DFT results

r²SCAN gives Ag1 Co1 Mg2 [P4/mmm, No. 123] (at the lattice parameters of Mg₂PtAg) a magnetic moment of 0.43 μ_B/atom. PET-OMat-S+D3(BJ) (machine-learned potential) predicts that Cl1 H1 S1 Zr1 [R3m, No. 160] (remark: without LO-TO splitting) has a highest-frequency Γ mode without LO–TO splitting of 1354 1/cm.